DFT results

tetragonal Ta5MnFe4 (space group P4/mmm, No. 123) by r²SCAN → unsigned on-site spin magnetic moment (Fe, w/ SOC) 1.60 Bohr magnetons, net spin moment μS from a spin-orbit calculation 3.98 μB per formula unit
monoclinic Ac2ScVO6 (space group P21/c, No. 14) by r²SCAN+U → unsigned on-site spin magnetic moment (V, w/ SOC) 1.50 Bohr magnetons
cubic Tl4CaMn3F12 (space group Im-3m, No. 229) by r²SCAN+U → unsigned on-site spin magnetic moment (Mn, w/ SOC) 4.22 Bohr magnetons
triclinic Ce2U3O10 (space group P-1, No. 2) by r²SCAN+U → unsigned on-site spin magnetic moment (Ce, w/ SOC) 0.54 Bohr magnetons, net spin moment μS from a spin-orbit calculation 5.64 μB per formula unit
Rb2PtF8 (space group C2/m) by r²SCAN → unsigned on-site spin magnetic moment (Pt, w/ SOC) 0.26 Bohr magnetons
rhombohedral EuSn2P2 (space group R-3m, No. 166) by r²SCAN+rVV10 → unsigned on-site spin magnetic moment (Eu, w/ SOC) 6.76 Bohr magnetons, net spin moment μS from a spin-orbit calculation 6.99 μB per formula unit
Rb3Bi3NpS8 (space group R-3m) by r²SCAN+rVV10 → unsigned on-site spin magnetic moment (Np, w/ SOC) 2.79 Bohr magnetons
Fr3MoCl6 (space group P-31c) by r²SCAN+U+rVV10 → unsigned on-site spin magnetic moment (Mo, w/ SOC) 2.17 Bohr magnetons, net spin moment μS from a spin-orbit calculation 3.00 μB per formula unit